Simulation summary

r2SCAN ΔSCF on r2SCAN+rVV10 geometries run on bare (111)-oriented iridium surface, surface Ir atom (bonded to 9 Ir, and to Cl of the adsorbate; level with the adsorbate-free surface's top heavy atom; one of 5 alike) beside the adsorbed product of the step WCl5 → WCl4* + Cl*, θ = 0.98 nm⁻² (remark: its lab check passed, but had no case like this; the product may have lower forms) finished: Ir 4f7/2 core-level binding energy relative to EF (calibrated against one experimental peak) = 60.52 eV, XPS chemical shift of Ir 4f7/2 from the substrate component = -0.29 eV, initial-state contribution to the Ir 4f7/2 core-level shift relative to the substrate peak = -0.31 eV, final-state contribution to the Ir 4f7/2 core-level shift relative to the substrate peak = 0.02 eV